Calculated properties

## splitting of Ru(PF3)5* into Ru(PF3)4* and PF3* on the (0001) face of ruthenium with preadsorbed iodine at 2.5 × 10¹⁴ cm⁻², 1.59 nm² of surface per periodic cell
rev-vdW-DF2 results
remark: this method missed its lab check on clean surfaces' barriers; an adsorbed state may be short-lived; the layer rearranges into a lower form than its reference; the layer has a lower arrangement that the search missed; the search may have missed a lower arrangement of the layer; the saddle is mainly another motion than the bond's breaking; further bonds break past the saddle
activation energy of the reverse reaction from the separately adsorbed products: 3.49 eV

## reaction Si3H8* → SiH3SiHSiH3* + H* on Si-terminated MnP-type RhSi(011) (axes b < a < c) precovered with 4.4 CH2CHCH2 per nm², 1.58 nm² of surface per periodic cell
rev-vdW-DF2 results
remark: this method missed its lab check on clean surfaces' barriers; the layer rearranges into a higher form than its reference, and a lower one may exist; a pose with a barely broken bond is lower; an adsorbed state may be short-lived; the saddle has no imaginary mode on a rigid slab; the barrier may be too low, as DFT didn't follow the whole path
activation energy of the reverse reaction from the separately adsorbed products: 1.69 eV

## CH3CH2OH* → CH2CH2OH* + H* on Mo(110) precovered with 1.7 C6H6/nm², 1.75 nm² of surface per periodic cell
RPBE//rev-vdW-DF2 results
activation energy of the reverse reaction from the separately adsorbed products: 1.02 eV

## SiH3SiH2* → SiH3* + SiH2* on Si-terminated Mo3Si(110) with 14.8 preadsorbed Si atoms/nm², 1.35 nm² of surface per periodic cell
RPBE//rev-vdW-DF2 results
remark: the surface itself rearranges; an adsorbed state may be short-lived; the layer has a lower arrangement that the search missed
activation energy of the reverse reaction from the separately adsorbed products: 1.45 eV

## the reaction SiH2I2* → SiHI2* + H* on Co/Si-terminated CoSi(100) precovered with 20.5 Co per nm², 1.17 nm² cell
r²SCAN+rVV10//rev-vdW-DF2 results
remark: the same calculation in rev-vdW-DF2 missed its lab check on clean surfaces' barriers; the energy of spin polarization is rev-vdW-DF2's; an adsorbed state may be short-lived; the saddle is mainly another motion than the bond's breaking; the slab's lower magnetic state isn't used; further bonds break past the saddle
activation energy of the reverse reaction from the separately adsorbed products: 2.09 eV

## surface reaction SiH3CH3* → SiH2CH3* + H* on silicon-terminated NbSi2(10-12) precovered with 3.9 N(CH3)2/nm², 1.53 nm² of surface per periodic cell
RPBE//rev-vdW-DF2 results
remark: the surface itself rearranges; the layer rearranges into a higher form than its reference, and a lower one may exist
activation energy of the reverse reaction from the separately adsorbed products: 0.85 eV

## the reaction SiH4* → SiH3* + H* on Ni/Si-terminated NiSi(111) precovered with 1.9 dmap per nm², 1.54 nm² cell, dmap: 1-dimethylamino-2-propoxide
optB88-vdW//rev-vdW-DF2 results
remark: the same calculation in rev-vdW-DF2 missed its lab check on clean surfaces' barriers; the layer rearranges into a lower form than its reference; the layer has a lower arrangement that the search missed
activation energy of the reverse reaction from the separately adsorbed products: 1.52 eV